First-principles data

formula	symmetry	method	result
NaTlRuBr6	C2	r2SCAN+rVV10	hole effective mass at 15° from the normal to the bc plane 2.3 m₀; valence-band hole effective mass at an angle of 15° to c 7.8 m₀; effective hole mass parallel to b 8.2 m₀
BaCaMgSbP	Cmc21	r2SCAN+rVV10	a-axis hole mass m$_h$,a 0.36 m₀; c-axis hole effective mass 1.4 m₀; effective hole mass parallel to b 1.4 m₀
SrPd$_2$S$_4$	P2$_1$/m	DFT-r2SCAN	m$_h$* at 10° from [101] 1.1 m₀; effective hole mass parallel to b 1.9 m₀; m$_h$* at 15° from [10$\bar{1}$] 3.8 m₀
Tl$_2$PbPuS$_4$	P2/m	r2SCAN+rVV10	effective hole mass parallel to b 0.25 m₀; m$_h$* at 2° from [101] 0.31 m₀; m$_h$* at 6° from [10$\bar{1}$] 2.9 m₀
C3H12Ga2N2Se7	P21	r2SCAN+rVV10	effective hole mass parallel to b 1.5 m₀; hole eff. mass (2° from a) 3.4 m₀; m* of holes at 2° from the normal to (001) 24 m₀
Pm$_4$N$_2$S$_3$	C2/m	DFT-r2SCAN	m* of holes at 10° from the normal to (001) 0.40 m₀; effective hole mass parallel to b 1.3 m₀; hole eff. mass (10° from a) 4.5 m₀
RbCaInCl6	P-31c	r2SCAN+rVV10	m$_h$* (ab plane) 25 m₀; c-axis hole effective mass 18 m₀
Sc2(TeO3)3	P21/c	DFT-r2SCAN	m* of holes at 10° from the normal to (001) 4.2 m₀; effective hole mass parallel to b 7.5 m₀; hole eff. mass (10° from a) 16 m₀
Li$_4$NCl	R$\bar{3}$m	DFT-r2SCAN	m$_h$* (ab plane) 0.98 m₀
CaAgCl3	C2/m	r2SCAN+rVV10	m* of holes at 4° from the normal to (001) 4.4 m₀; hole eff. mass (4° from a) 14 m₀; effective hole mass parallel to b 30 m₀
LiBaGdS$_3$	Cmcm	DFT-r2SCAN	c-axis hole effective mass 1.0 m₀; effective hole mass parallel to b 1.3 m₀; a-axis hole mass m$_h$,a 1.5 m₀
NaBi$_2$IrO$_6$	P2$_1$/c	DFT-r2SCAN	hole eff. mass (4° from a) 0.97 m₀; m* of holes at 4° from the normal to (001) 2.6 m₀; effective hole mass parallel to b 3.8 m₀
CsTe2O6	R-3m	DFT-r2SCAN	m$_h$* (ab plane) 3.0 m₀; c-axis hole effective mass 0.29 m₀
Cs$_2$Li$_2$CdF$_6$	C2/m	DFT-r2SCAN	c-axis hole effective mass 3.6 m₀; effective hole mass parallel to b 6.8 m₀
yttrium ruthenium chloride Y₆RuCl₁₀	P1̄	r2SCAN+rVV10	m$_h$* at 9° from [10$\bar{1}$] 7.0 m₀; m$_h$* at 12° from [1$\bar{1}$1] 8.4 m₀
Tl$_2$SeO$_4$	P2$_1$2$_1$2$_1$	DFT-r2SCAN	effective hole mass parallel to b 2.2 m₀; a-axis hole mass m$_h$,a 2.3 m₀; c-axis hole effective mass 8.8 m₀
Mn4OF6	P42/nmc	r2SCAN+U	m$_h$* (ab plane) 5.8 m₀; c-axis hole effective mass 9.8 m₀
nesquehonite (MgCO$_3$·3H$_2$O)	-	r2SCAN+rVV10	effective hole mass parallel to b 7.1 m₀
K2ErSbTe4	P2/m	r2SCAN+rVV10	a-axis hole mass m$_h$,a 0.46 m₀; effective hole mass parallel to b 1.0 m₀; hole effective mass perpendicular to the ab plane 10 m₀
BaSr$_2$CuF$_8$	P$\bar{1}$	DFT-r2SCAN	a-axis hole mass m$_h$,a 8.2 m₀
Tl$_3$TbBi$_2$Te$_6$	C2/m	r2SCAN+rVV10	m* of holes at 5° from the normal to (001) 0.41 m₀; hole eff. mass (5° from a) 0.74 m₀; effective hole mass parallel to b 1.0 m₀
RbAgZrCl$_6$	P$\bar{3}$1c	r2SCAN+rVV10	m$_h$* (ab plane) 12 m₀
Cs2Rb3KCl6	C2/m	r2SCAN+rVV10	hole eff. mass (5° from a) 4.5 m₀; effective hole mass parallel to b 7.7 m₀; m* of holes at 5° from the normal to (001) 8.2 m₀
Ca(OH)$_2$	P2$_1$/c	DFT-r2SCAN	c-axis hole effective mass 0.88 m₀; effective hole mass parallel to b 21 m₀; hole effective mass along a* 32 m₀
NaAgMgF$_4$	Imma	DFT-r2SCAN	a-axis hole mass m$_h$,a 6.8 m₀; c-axis hole effective mass 20 m₀; effective hole mass parallel to b 41 m₀
C12H17NO5S	P-1	r2SCAN+rVV10	m$_h$* at 21° from [101] 8.2 m₀; m$_h$* at 30° from [10$\bar{1}$] 18 m₀
C$_{16}$H$_{13}$FN$_2$O$_6$	P2$_1$	r2SCAN+rVV10	hole eff. mass (3° from a) 27 m₀
Bi3AsS3	P21/m	r2SCAN+rVV10	effective hole mass parallel to b 0.091 m₀; a-axis hole mass m$_h$,a 0.17 m₀; hole effective mass perpendicular to the ab plane 1.1 m₀
Na$_3$Ni$_5$O$_{10}$	P$\bar{1}$	r2SCAN+U	m$_h$* at 24° from [110] 15 m₀; m$_h$* at 10° from [1$\bar{1}$$\bar{1}$] 36 m₀
RaHgO2	R-3m	r2SCAN+rVV10	m$_h$* (ab plane) 2.2 m₀; c-axis hole effective mass 1.0 m₀
CoSeCl	P3m1	r2SCAN+rVV10	m$_h$* (ab plane) 2.8 m₀; c-axis hole effective mass 4.2 m₀
Li$_2$PbO$_3$	C2/c	DFT-r2SCAN	m$_h$* at 2° from [101] 1.0 m₀; effective hole mass parallel to b 2.1 m₀; hole effective mass along [10$\bar{1}$] 3.5 m₀